DFT results

Q: What does r2SCAN give for a Zn atom (bonded to 5 O; 3.83 Å from the defect) at an O vacancy (charge +2; the missing O was bonded to 1 Ga and 3 Zn; nearest metals Ga at 2.1 Å, Zn at 2.3 Å, Zn at 2.4 Å, Zn at 2.5 Å and Zn at 3.2 Å) in amorphous GaZnO_x (Ga/Zn = 1/2) (remark: such values missed their lab check; a learned potential made the glass)?
A: The C_Q(⁶⁷Zn) is -24.4 MHz and the electric-field-gradient (EFG) asymmetry η is 0.33.

Task: estimate the LAK on r2SCAN geometries result for a Zn atom (bonded to 3 O and 1 H; to 4 O without the defect; 1.72 Å from the defect) at an O vacancy holding two H (charge +2; as one H on metal and a hydroxyl; the missing O was bonded to 1 Ga and 3 Zn; nearest metals Ga at 1.6 Å, Zn at 2.1 Å, Zn at 2.1 Å, Zn at 2.6 Å and In at 3.4 Å) in amorphous In-Ga-Zn oxide (In:Ga:Zn = 1:3:6) (remark: such values missed their lab check; a learned potential made the glass).
Answer: C_Q(⁶⁷Zn) -24.0 MHz

Q: What does HSE06 on r2SCAN geometries give for a Zn atom (bonded to 5 O; 3.75 Å from the defect) at an O vacancy (charge 0; the missing O was bonded to 1 In and 3 Zn; nearest metals Zn at 1.7 Å, Zn at 1.9 Å, Zn at 2.0 Å, In at 2.6 Å and Zn at 3.1 Å) in amorphous InZnO_x (In/Zn = 1/5) (remark: such values missed their lab check; a learned potential made the glass; it may ionize in a larger cell)?
A: The C_Q(⁶⁷Zn) is -21.9 MHz.

Q: What does r2SCAN give for a Zn atom (bonded to 4 O; 3.56 Å from the defect) at an O vacancy holding one H (charge +1; as H on metal; the missing O was bonded to 2 In and 1 Ga; nearest metals In at 2.1 Å, In at 2.3 Å, Ga at 2.7 Å, Zn at 3.0 Å and Ga at 3.2 Å) in a-InGaZnO (In:Ga:Zn = 2:1:3) (remark: such values missed their lab check; a learned potential made the glass; includes a lasting rearrangement of the glass)?
A: The C_Q(⁶⁷Zn) is 22.1 MHz and the electric-field-gradient (EFG) asymmetry η is 0.46.

Task: estimate the LAK on r2SCAN geometries result for a Zn atom (bonded to 4 O; 3.99 Å from the defect) at an O vacancy holding one H (charge -1; as H on metal; the missing O was bonded to 4 In; nearest metals In at 2.0 Å, In at 2.2 Å, In at 2.3 Å, In at 2.6 Å and Zn at 3.5 Å) in amorphous InZnO_x (In/Zn = 2/1) (remark: such values missed their lab check; a learned potential made the glass; it may ionize in a larger cell; metals trap two of the electrons, and in HSE06 such forms are almost never as stable as charge +1).
Answer: C_Q(⁶⁷Zn) 15.1 MHz

Q: What does LAK on r2SCAN geometries give for a Zn atom (neighbours O at 1.92, 1.97, 2.20 and 2.48 Å; H at 1.66 Å; nearest metal Zn at 2.75 Å; 1.66 Å from the defect) at an O vacancy holding one H (charge +1; as H on metal; the missing O was bonded to 5 Zn; nearest metals Zn at 1.9 Å, Zn at 2.0 Å, Zn at 2.1 Å, Zn at 2.4 Å and Zn at 2.5 Å) in amorphous InZnO_x (In/Zn = 1/2) (remark: such values missed their lab check; a learned potential made the glass)?
A: The C_Q(⁶⁷Zn) is 29.6 MHz and the electric-field-gradient (EFG) asymmetry η is 0.43.

Task: estimate the HSE06 on r2SCAN geometries result for a Zn atom (bonded to 4 O; 2.64 Å from the defect) at an O vacancy holding one H (charge -1; as H on metal; the missing O was bonded to 2 In and 1 Zn; nearest metals Zn at 1.9 Å, In at 2.1 Å, In at 2.2 Å, Zn at 2.6 Å and Zn at 2.9 Å) in amorphous InZnO_x (In/Zn = 1/3) (remark: such values missed their lab check; a learned potential made the glass; it may ionize in a larger cell; metals trap two of the electrons, and in HSE06 such forms are almost never as stable as charge +1).
Answer: C_Q(⁶⁷Zn) 18.6 MHz

Task: estimate the LAK on r2SCAN geometries result for a Zn atom (bonded to 4 O at 1.94 to 2.03 Å) (the higher in coupling of 2 such) in amorphous GaZnO_x (Ga/Zn = 1/5) (melt-quench model no. 5, without defects) (remark: such values missed their lab check; a learned potential made the glass).
Answer: C_Q(⁶⁷Zn) 24.3 MHz

Task: estimate the HSE06 on r2SCAN geometries result for a Zn atom (bonded to 5 O; to 4 O without the defect; 3.85 Å from the defect) at interstitial H (charge -1; as H on metal; nearest metals Zn at 1.6 Å, Zn at 1.6 Å, Ga at 2.7 Å, Ga at 3.0 Å and Ga at 3.4 Å) in amorphous GaZnO_x (Ga/Zn = 1/1) (remark: such values missed their lab check; a learned potential made the glass; usually not the lowest form at this charge; includes a lasting rearrangement of the glass).
Answer: C_Q(⁶⁷Zn) 21.5 MHz

Task: estimate the HSE06 on r2SCAN geometries result for a Zn atom (bonded to 4 O; 2.91 Å from the defect) at an O vacancy with one H 3.6 Å away (charge -1; as H on metal; the missing O was bonded to 1 Ga and 3 Zn; the metals nearest to the vacant site are Zn at 1.2 Å, Ga at 1.6 Å, Zn at 2.4 Å, Ga at 3.0 Å and Ga at 3.5 Å) in amorphous In-Ga-Zn oxide (In:Ga:Zn = 1:3:2) (remark: such values missed their lab check; a learned potential made the glass; metals trap two of the electrons, and in HSE06 such forms are almost never as stable as charge +1).
Answer: C_Q(⁶⁷Zn) 48.2 MHz

Task: estimate the HSE06 on r2SCAN geometries result for a Zn atom (with a share of the trapped electrons; neighbours O at 1.99, 2.10 and 2.35 Å; nearest metal Ga at 2.37 Å; 3.24 Å from the defect) at an O vacancy holding one H (charge -1; as H on metal; the missing O was bonded to 2 Ga and 2 Zn; nearest metals Ga at 1.6 Å, Ga at 2.1 Å, Zn at 2.4 Å, Zn at 3.3 Å and Zn at 3.4 Å) in amorphous GaZnO_x (Ga/Zn = 2/1) (remark: such values missed their lab check; a learned potential made the glass; metals trap two of the electrons; includes a lasting rearrangement of the glass).
Answer: C_Q(⁶⁷Zn) -32.4 MHz and electric-field-gradient (EFG) asymmetry η 0.75

Task: estimate the r2SCAN with semicore states result for a Zn atom (bonded to 4 O at 1.88 to 2.04 Å) in amorphous InZnO_x (In/Zn = 1/1) (melt-quench model no. 7, without defects) (remark: such values missed their lab check; a learned potential made the glass).
Answer: C_Q(⁶⁷Zn) -20.5 MHz

Task: estimate the LAK on r2SCAN geometries result for a Zn atom (bonded to 4 O at 1.92 to 2.05 Å) in a-InGaZnO (In:Ga:Zn = 1:1:4) (melt-quench model no. 6, without defects) (remark: such values missed their lab check; a learned potential made the glass).
Answer: C_Q(⁶⁷Zn) 20.6 MHz

Task: estimate the HSE06 on r2SCAN geometries result for a Zn atom (bonded to 3 O; 3.50 Å from the defect) at an O vacancy holding one H (charge -1; as H on metal; the missing O was bonded to 2 Ga and 1 Zn; nearest metals Ga at 1.4 Å, Zn at 1.9 Å, Ga at 2.3 Å, Ga at 3.0 Å and Zn at 3.4 Å) in a-InGaZnO4 (remark: such values missed their lab check; a learned potential made the glass; it may ionize in a larger cell; metals trap two of the electrons, and in HSE06 such forms are almost never as stable as charge +1).
Answer: C_Q(⁶⁷Zn) 52.3 MHz

Q: What does r2SCAN give for a Zn atom (bonded to 4 O; 3.43 Å from the defect) at interstitial H (charge -1; as a hydroxyl; nearest metals In at 2.5 Å, Zn at 2.6 Å, In at 2.7 Å, In at 2.7 Å and Zn at 2.8 Å) in a-InGaZnO (In:Ga:Zn = 1:2:1) (remark: such values missed their lab check; a learned potential made the glass; it may ionize in a larger cell; metals trap two of the electrons, and in HSE06 such forms are almost never as stable as charge +1; includes a lasting rearrangement of the glass)?
A: The C_Q(⁶⁷Zn) is 36.3 MHz and the electric-field-gradient (EFG) asymmetry η is 0.30.

Q: What does HSE06 on r2SCAN geometries give for a Zn atom (with a share of the trapped electrons; neighbours O at 1.92, 1.99 and 2.04 Å; nearest metal Zn at 2.51 Å; 1.68 Å from the defect) at an O vacancy (charge 0; the missing O was bonded to 1 In, 1 Ga and 2 Zn; nearest metals Zn at 1.7 Å, In at 1.7 Å, Zn at 1.8 Å, Ga at 2.4 Å and Ga at 3.6 Å) in amorphous In-Ga-Zn oxide (In:Ga:Zn = 1:4:1) (remark: such values missed their lab check; a learned potential made the glass)?
A: The C_Q(⁶⁷Zn) is 15.1 MHz and the electric-field-gradient (EFG) asymmetry η is 0.75.

Task: estimate the r2SCAN with semicore states result for a Zn atom (bonded to 4 O at 1.90 to 2.03 Å) (the lower in coupling of 2 such) in amorphous In-Ga-Zn oxide (In:Ga:Zn = 1:1:2) (defect-free, quenched sample 8) (remark: such values missed their lab check; a learned potential made the glass).
Answer: C_Q(⁶⁷Zn) -22.3 MHz

Task: estimate the HSE06 on r2SCAN geometries result for a Zn atom (bonded to 5 O; 3.98 Å from the defect) at an O vacancy holding one H (charge +1; as H on metal; the missing O was bonded to 4 Zn; nearest metals Zn at 1.9 Å, Zn at 1.9 Å, Zn at 1.9 Å, Zn at 2.2 Å and Ga at 3.4 Å) in amorphous In-Ga-Zn oxide (In:Ga:Zn = 5:1:6) (remark: such values missed their lab check; a learned potential made the glass).
Answer: C_Q(⁶⁷Zn) 18.5 MHz